We ran LAK on the Mg_Ag⁰ defect in Ca₃Mg₂Ag in P4/mmm (24-atom cell, from the pure elements) (remark: doubtful: it includes the strain energy of another functional's geometry) and found that its defect formation enthalpy ΔHf is 0.44 eV. We ran DFT-PBEsol on the Va_Hf⁰ defect (site 2 of 2) in Hf₄VC₅ in R3̄m (30-atom cell, from the pure elements) and found that its defect formation enthalpy ΔHf is 8.47 eV. We ran r2SCAN+SOC on the Siᵢ⁰ defect in β-ThSi₂ (24-atom cell, Si-rich) (remark: doubtful: it includes the strain energy of another functional's geometry) and found that its defect formation enthalpy ΔHf is 3.87 eV. When the Moᵢ⁰ defect in K₂MoO₂S₂ in C2/c (28-atom cell, from the pure elements) is calculated with r2SCAN+D3(BJ), the defect formation enthalpy ΔHf is 3.35 eV. When the Ru_Al⁰ defect (site 1 of 2) in Ti₅Ru₈Al₃ in P2/m (32-atom cell, from the pure elements) is calculated with DFT-PBEsol, the defect formation enthalpy ΔHf is 2.31 eV. We ran PET-OMAD-S+D3(BJ) (machine-learned potential) on the Vac_In⁰ defect in CuInHfSe₄ in Imma (28-atom cell, from the pure elements) and found that its defect formation enthalpy ΔHf is 3.07 eV. We ran DFT-HSE06 on the In_Sb⁰ defect (site 3 of 3) in In₃AlAsSb₃ in P3m1 (32-atom cell, from the pure elements) (remark: doubtful: it includes the strain energy of another functional's geometry) and found that its defect formation enthalpy ΔHf is 1.73 eV. We ran BEEF-vdW on a neutral Se vacancy (site 2 of 4) in Cd2ZnSSe2 in P3m1 (36-atom cell, from the pure elements) (remark: doubtful: it includes the strain energy of another functional's geometry) and found that its defect formation enthalpy ΔHf is 1.47 eV. We ran DFT (LDA) on the Vac_Ga⁰ defect (site 4 of 4) in In₂Ga₂Se₃Te in Pm (32-atom cell, from the pure elements) and found that its defect formation enthalpy ΔHf is 1.66 eV. We ran PET-OMAD-S (machine-learned potential) on the Vac_Ga⁰ defect (5-fold site) in Ca₂Rh₄InGa₃ in P4̄m2 (30-atom cell, from the pure elements) and found that its defect formation enthalpy ΔHf is 2.48 eV. We ran DFT-PBEsol on the B_Cl⁰ defect (4-fold site) in Sc₄BBrCl₄ in C2/m (30-atom cell, from the pure elements) and found that its defect formation enthalpy ΔHf is 5.28 eV. We ran DFT-PBEsol on the Vac_Pt⁰ defect in Pt₂Pd₉Ag in P4/mmm (24-atom cell, from the pure elements) and found that its defect formation enthalpy ΔHf is 1.45 eV. When the Ru_La⁰ defect in La₂Ru₃Ni in R3̄m (24-atom cell, from the pure elements) is calculated with DFT-HSE06 (remark: doubtful: it includes the strain energy of another functional's geometry), the defect formation enthalpy ΔHf is 3.16 eV. When the Vac_S⁰ defect (site 6 of 6) in TaMoS₃Te in Pm (24-atom cell, from the pure elements) is calculated with HSE06+D3(BJ) (remark: doubtful: it includes the strain energy of another functional's geometry), the defect formation enthalpy ΔHf is 3.80 eV. We ran MACE-MPA-0 (machine-learned potential) on a neutral Si-on-Ge antisite in GeSiC in P-3m1 (24-atom cell, from the pure elements) and found that its defect formation enthalpy ΔHf is -0.60 eV. We ran SCAN on a neutral Sn-on-Rh antisite (site 1 of 3) in Sr2Rh4Ga3Sn in P-4m2 (30-atom cell, from the pure elements) (remark: doubtful: it includes the strain energy of another functional's geometry) and found that its defect formation enthalpy ΔHf is 1.34 eV. We ran SevenNet-0 (machine-learned potential) on a neutral Co vacancy (9-fold site) in Sc3Co2In4 in P-6 (27-atom cell, from the pure elements) and found that its defect formation enthalpy ΔHf is 0.87 eV. We ran optB86b-vdW on the Hgᵢ⁰ defect in Cd₅Hg₃Se₆Te₂ in P1 (32-atom cell, from the pure elements) (remark: doubtful: it includes the strain energy of another functional's geometry) and found that its defect formation enthalpy ΔHf is 1.60 eV. We ran DFT-r2SCAN on the Au_In⁰ defect in YAuIn in P31m (27-atom cell, from the pure elements) and found that its defect formation enthalpy ΔHf is 0.04 eV. We ran r2SCAN+D3(BJ)-ATM on a neutral Sr interstitial in SrAlNbO5 in C2/c (32-atom cell, from the pure elements) and found that its defect formation enthalpy ΔHf is 0.93 eV. We ran DFT-PBEsol on the Vac_Pt⁰ defect (site 5 of 5) in Ru₂Pt₅AgAl₇ in Cm (45-atom cell, from the pure elements) and found that its defect formation enthalpy ΔHf is 1.80 eV. When the Hf_Ni⁰ defect in HfNi₄Si₂ in P4₂/mnm (28-atom cell, from the pure elements) is calculated with r2SCAN+rVV10 (remark: doubtful: it includes the strain energy of another functional's geometry), the defect formation enthalpy ΔHf is 0.91 eV. When the Fe_Ni⁰ defect in FeNi₂ in P3̄m1 (27-atom cell, Fe-rich) is calculated with DFT-PBEsol, the defect formation enthalpy ΔHf is 0.10 eV. When the Sn_Mn⁰ defect in TiMnIrSn in F4̄3m (32-atom cell, from the pure elements) is calculated with DFT-PBEsol (remark: doubtful), the defect formation enthalpy ΔHf is 3.46 eV.